Cu3CsS2 (space group C2/m); HSE06; mean distance d_avg of the 20 nearest atoms from the Cs site 3.835 Å